Zr2VS4Te2 [Cm], sheet, 1 layer by HSE06+D3(BJ) (remark: doubtful: it includes the strain energy of another functional's geometry) -> ΔH<sub>f</sub> -1.19 eV/atom